DFT results

Crystal & System & Theory & Interatomic distance d_Si–O from the defect Si, averaged over 3 adjacent O atoms [angstrom] & net μ$_{spin}$ [Bohr magnetons] \\
\hline
baddeleyite-type hafnium oxide & Si-Ti pair (SiHf–TiHf), charge state 0, C1 symmetry & r2SCAN & 1.664 & 0 \\